Calculated properties

r2SCAN+rVV10 predicts that SnMgAcH in P4/nmm, tetragonal has a net magnetization of 0.00 Bohr magnetons per atom.

DFT (PBEsol) predicts that TiSiS in I4/mmm, tetragonal has a net magnetization of 0.00 Bohr magnetons per atom.

r2SCAN+rVV10 gives LiNa2I5 in P-3m1, trigonal a net magnetization of 0.00 Bohr magnetons per atom.

DFT (r2SCAN) gives WOsPt in Ama2 a net magnetization of 0.00 Bohr magnetons per atom.

DFT (PBEsol) predicts that ScMoSi in P4/nmm has a net magnetization of 0.00 Bohr magnetons per atom.

DFT (r2SCAN) predicts that LiB3 in P4_2/mmc, tetragonal has a net magnetization of 0.00 Bohr magnetons per atom.

DFT (r2SCAN) predicts that RaLiH3 in Pm-3m, cubic has a net magnetization of 0.00 Bohr magnetons per atom.

r2SCAN+rVV10 gives orthorhombic iron disulfide a net magnetization of 0.00 Bohr magnetons per atom.

r2SCAN+rVV10 gives K2InSb2 in C2/m a net magnetization of 0.00 Bohr magnetons per atom.

DFT (r2SCAN) predicts that HfNiSb in F-43m has a net magnetization of 0.00 Bohr magnetons per atom.

DFT (r2SCAN) gives CrVO4-type indium phosphate a net magnetization of 0.00 Bohr magnetons per atom.

DFT (r2SCAN) predicts that YAlSeO6 in P312 has a net magnetization of 0.00 Bohr magnetons per atom.

DFT (r2SCAN) predicts that Ba2Po5Te in P4/mmm, tetragonal has a net magnetization of 0.00 Bohr magnetons per atom.

DFT (r2SCAN) predicts that Ta2SrCs2O7 in R-3m, rhombohedral has a net magnetization of 0.00 Bohr magnetons per atom.

DFT (r2SCAN) predicts that Th2O2Te in I4/mmm, tetragonal has a net magnetization of 0.06 Bohr magnetons per atom.

vdW-DF-cx predicts that Bi2KTe4 in P4/mmm, tetragonal has a net magnetization of 0.00 Bohr magnetons per atom.

DFT (r2SCAN) gives PbHfO3 in Pna21 a net magnetization of 0.00 Bohr magnetons per atom.

rev-vdW-DF2 predicts that AlIBr4 in C2/m, monoclinic has a net magnetization of 0.00 Bohr magnetons per atom.

r2SCAN+rVV10 predicts that TlInS2 in C2/c has a net magnetization of 0.00 Bohr magnetons per atom.

r2SCAN+rVV10 gives C11b Ni2Ta a net magnetization of 0.00 Bohr magnetons per atom.

r2SCAN+rVV10 gives PdRb2H3 in Immm, orthorhombic a net magnetization of 0.00 Bohr magnetons per atom.

DFT (r2SCAN) predicts that ordered Ba0.5Sr0.5Mg2N2 in P-3m1, trigonal has a net magnetization of 0.00 Bohr magnetons per atom.

DFT (r2SCAN) gives Cu4CaP2 in R-3m, rhombohedral a net magnetization of 0.00 Bohr magnetons per atom.

DFT (r2SCAN) predicts that AlGaB in P-3m1, trigonal has a net magnetization of 0.00 Bohr magnetons per atom.